Calculations on Al5InAs6 (space group P-31m) with DFT-HSE06 yield a V/N of 18.9 Å³ per atom.